RPBE//rev-vdW-DF2 run on dissociation of adsorbed CH2CH2CH2C into adsorbed CHCH2CH2C and H on Ir(111) finished: reaction barrier measured from the adsorbed reactant = 0.62 eV
transition-state theory on optB88-vdW//r²SCAN+rVV10 run on a-HfO2 (6.7 OH/nm²), reaction O-H* + Hf(NMe2)4 → O-Hf(NMe2)3* + HNMe2 (Hf(NMe2)4 = tetrakis(dimethylamido)hafnium) at a full inhibitor layer of trimethoxy(phenyl)silane (bound by SiPh(OMe)3 + H* → SiC8H11O2* + CH4O; 2.5 per nm²), less one molecule per cell,, 1.19 nm² cell, gas at 10 Pa (remark: not checked against measurements; a higher saddle may lie on the way; a surface atom is drawn up, over an unknown barrier; an unconfirmed saddle; one patch of a glass that a learned potential made; the reference layer relaxed to a lower form; with estimated vibrations) finished: Arrhenius parameter Ea for the rate constant from the adsorbed state at 250 °C = 0.86 eV, lg(k/s⁻¹) for the reaction starting from the adsorbed state, 250 °C = 2.0, log10(k_−1/s⁻¹) for the reverse step at 250 °C = 8.4, log10 of the reaction probability per impingement at T = 250 °C = -6.1
LAK ΔSCF on r²SCAN geometries run on a-In-Zn-O (cation ratio In:Zn = 5:1), O atom (neighbours In at 2.07 Å (which has 6 O), In at 2.07 Å (6 O), In at 2.15 Å (6 O)), defect-free, quenched sample 2 (remark: not checked against measurements; a learned potential made the glass) finished: O 1s XPS binding energy shift vs. the mean over O atoms in the defect-free film = -0.20 eV
transition-state theory on ωB97M-V//r²SCAN+rVV10 run on a-SiO2 (4.1 OH/nm²), reaction [C4H10O2Si]H* + Ru(EtCp)2 → [C4H10O2Si]Ru(EtCp)* + EtCpH (Ru(EtCp)2 = bis(ethylcyclopentadienyl)ruthenium) at a full inhibitor layer of butyltrihydroxysilane (bound by Si(nBu)(OH)3 + H* → SiC4H11O2* + H2O; 2.8 per nm²), less one molecule per cell,, 1.45 nm² cell, gas at 10 Pa (remark: not checked against measurements; an unconfirmed saddle; one patch of a glass that a learned potential made; the slab has a lower form; with estimated vibrations) finished: lg(k/s⁻¹) for the reaction starting from the adsorbed state, 250 °C = -11.7
rev-vdW-DF2 run on reaction MoI* → Mo* + I* on Mo/N-terminated β-Mo2N(001) finished: length of the breaking Mo-I bond in the transition state = 3.20 Å, rigid-slab imaginary frequency at the first-order saddle point, given as a positive number = 33 cm^-1, Q_ads^TS (Bader, net) = -0.36 e, zero-point energy correction to the forward activation energy = -0.01 eV
ωB97M-V//r²SCAN+rVV10 run on a-InGaZnO4 with 6.9 OH/nm², reaction O-H* + O-GaMe2* → (O)2GaMe* + CH4 (later ligand exchange; following O-H* + GaMe3 → O-GaMe2* + CH4; the grafted Ga is bonded to two O of the surface), 1.16 nm² cell (remark: not checked against measurements; one patch of a glass that a learned potential made; other bonds change too) finished: reaction energy to the separated products = 0.70 eV, ΔE(ads. products), pre-desorption reaction energy = 0.51 eV, product desorption energy = 0.19 eV
r²SCAN+rVV10 run on AlH3(NMe3) adsorbed on bare NiSi(010), in the setting Pnma, whose b is the shortest axis, coverage 0.89 per nm², reacted: split into AlC3H11N (on Ni and Si) and H (on Si), 1 Al-H bond opened (remark: not checked against measurements; the thin slab distorts; the surface is metastable, as it has a lower form; other products may be lower) finished: energy of reactive adsorption from the gas phase, negative for exothermic adsorption = -3.56 eV
r²SCAN+rVV10 run on pristine W(110), reaction Mo(PhEt)2 → C16H19Mo* + H* (by C-H scission; Mo(PhEt)2 = bis(ethylbenzene)molybdenum), 1.13 nm² cell (remark: crowded by its periodic images) finished: QTAIM charge of the reacting W atom at the transition state = 0.21 e, QTAIM charge of the reacting C atom at the transition state = -0.35 e, QTAIM charge of the reacting H atom at the transition state = -0.11 e
r²SCAN+rVV10 run on Si(001)-(2×1):H surface, apart from the reacting sites, reaction Si3H8(g) → Si2H5* + SiH3* (dissociative adsorption) at neighbouring atoms of two dimers in one row (bare Ge and bare Ge), 2.36 nm² cell (remark: not checked against measurements) finished: adsorption energy of the reactant before it reacts (negative values mean binding) = -0.54 eV, reaction energy relative to the separated reactants = -2.39 eV
a collision-limit estimate on r²SCAN-D4//PBE0-D3(BJ) run on gas-phase reaction Ta(NtBu)(NMe2)3 → Ta(NtBu)(NMe2)2 + NMe2 (remark: not checked against measurements) finished: upper bound on log10(k∞/s⁻¹) at 200 °C = -18.4, upper bound on log10(k∞/s⁻¹) at 300 °C = -11.6, upper bound on log10(k∞/s⁻¹) at 400 °C = -6.8
r2SCAN meta-GGA run on (Al, Nb):HfO2, antipolar orthorhombic Pbca, Al/(all cations) = 3.12%, Nb/(all cations) = 3.12%, stress-free, one quasi-random Hf30AlNbO64 cell (remark: not checked against measurements) finished: relative energy (polar Pca2_1 phase = 0) = -9.5 meV per formula unit
transition-state theory with Eckart tunneling on PBE0-D3(BJ)//ωB97X-D3(BJ) (ωB97X-V for some structures) run on gas-phase silyl group transfer between MoCl5 and SiH2Cl2 producing Mo(SiHCl2)Cl4 and HCl (remark: not checked against measurements) finished: log₁₀ of the rate coefficient in cm³ molecule⁻¹ s⁻¹ at 100 °C in the high-pressure limit = -25.9, log₁₀ of the rate coefficient in cm³ molecule⁻¹ s⁻¹ at 200 °C in the high-pressure limit = -23.6, log₁₀ of the rate coefficient in cm³ molecule⁻¹ s⁻¹ at 300 °C in the high-pressure limit = -22.1, log₁₀ of the rate coefficient in cm³ molecule⁻¹ s⁻¹ at 400 °C in the high-pressure limit = -21.0
a collision-limit estimate on ωB97M-V//PBE0-D3(BJ) run on gas-phase reaction Co(CO)2(NO)(PEt3) → Co(CO)2(NO) + PEt3 (remark: not checked against measurements; the functionals disagree widely; spin-contaminated) finished: upper bound on log10(k∞/s⁻¹) at 200 °C = 2.0, upper bound on log10(k∞/s⁻¹) at 300 °C = 5.2, upper bound on log10(k∞/s⁻¹) at 400 °C = 7.4
r2SCAN meta-GGA run on amorphous In-Ga-Zn oxide (In:Ga:Zn = 1:4:1), O atom (bonded to 4 Ga; 3.11 Å from the defect) at an O vacancy holding two H (charge +2; as one H on metal and a hydroxyl; the missing O was bonded to 3 Ga; nearest metals Ga at 1.8 Å, Ga at 2.4 Å, Ga at 2.8 Å, Ga at 2.9 Å and Ga at 3.1 Å) (remark: such values missed their lab check; a learned potential made the glass) finished: C_Q (e²qQ/h) of ¹⁷O = -2.37 MHz, asymmetry ηQ of the quadrupole coupling tensor = 0.57
RPBE//r²SCAN+rVV10 run on otherwise H-covered 4H-SiC(000-1) with bilayer steps, reaction SiH2Cl* + H* → SiH2* + HCl(g) (elimination from an adsorbed fragment; the group's Cl leaves with the other site's H, and its Si atom bonds to that site) at two neighbouring atoms of a step's edge (Si-SiH2Cl and Si-H), 2.62 nm² cell (remark: not checked against measurements) finished: reaction energy to the separated products = 1.88 eV, ΔE(ads. products), pre-desorption reaction energy = 1.90 eV, product desorption energy = -0.02 eV
CCSD(T)//ωB97X-D3(BJ) run on gas-phase dissociation AlH3(py) → AlH3 + pyridine, py: pyridine (remark: not checked against measurements) finished: bond dissociation energy at 0 K = 1.28 eV
scalar-relativistic LDA run on Ti + Ir system (two neutral atoms in free space), lowest electronic state found, relative to the separate atoms (remark: not checked against measurements; lacks spin-orbit coupling, which matters here) finished: E_int at R = 1.6 Å = -4.131 eV, E_int at R = 1.8 Å = -7.632 eV
binary-encounter-Bethe (BEB) theory on Hartree-Fock orbitals with an ωB97M-V threshold run on gaseous GeHF, name: fluorogermylene finished: maximum total electron ionization cross section σ_max = 4.61 Å²
transition-state theory on ωB97M-V run on the gas-phase reaction ScCl3 + H2O → ScCl2(OH) + HCl (remark: not checked against measurements; the saddle lies below the separated products; the reactants first form a complex; a lower saddle may have been missed; the barrier from the reactants' complex may be much higher) finished: log10 of the reaction frequency per molecule (s⁻¹) in 100 Pa of co-reactant at 200 °C = 5.0, log10 of the reaction frequency per molecule (s⁻¹) in 100 Pa of co-reactant at 300 °C = 5.5, log10 of the reaction frequency per molecule (s⁻¹) in 100 Pa of co-reactant at 400 °C = 5.5
r²SCAN ΔSCF on r²SCAN+rVV10 geometries run on NiAl(110) (clean surface), N atom (bonded to 2 Ni and 3 Al of the surface) of reacted NF3 (split into N (on Al and Ni) and 3 × F (on Al)), coverage 1.08 per nm² (remark: not checked against measurements; other products may be lower) finished: nitrogen 1s core-electron binding energy shift (ΔCEBE) from N bonded to 3 F in gaseous NF3, after addition of the work function of the surface without adsorbate = -12.87 eV, initial-state N 1s binding energy shift (vs. N bound to 3 F in gaseous NF3, work function of the adsorbate-free surface added) = -7.47 eV, core-hole relaxation component of the nitrogen 1s binding energy shift relative to N bonded to 3 F in an isolated NF3 molecule, vacuum-aligned by adding the work function of the adsorbate-free slab = -5.40 eV
B2GP-PLYP-D3(BJ)//ωB97X-D3(BJ) run on electron-impact ion-pair formation from gas-phase MoH(CO)2 producing MoH(CO)⁻ and CO⁺ (remark: not checked against measurements; a ground state's spin is unsure; spin-contaminated) finished: thermochemical reaction threshold ΔE(0 K) = 15.20 eV
r²SCAN+rVV10//rev-vdW-DF2 run on dissociation of adsorbed CH3C(CH)NC(CH3)(O)O into adsorbed CH3C(CH)NC(CH3)O and O on Cu(111) (remark: the same calculation in rev-vdW-DF2 missed its lab check) finished: reaction barrier measured from the adsorbed reactant = 0.21 eV
r2SCAN meta-GGA run on monoclinic (P21/c) ZrO2 with La on 6.25% of the cation sites and compensating vacancies on 1.56% of the O sites, clamped to the polar phase's (111) plane at +1% biaxial strain, in its own lowest orientation, one quasi-random Zr30La2O63 cell (remark: not checked against measurements) finished: min(apc, bpc, cpc) = 5.004 Å, intermediate pseudocubic lattice parameter = 5.162 Å, longest pseudocubic axis = 5.351 Å
r2SCAN meta-GGA run on rutile SnO2 [P42/mnm], C on O's site, charge +2, C1 symmetry finished: mean C–O distance (defect C to 2 O neighbours) = 1.290 Å, net μ_spin = 0 μ_B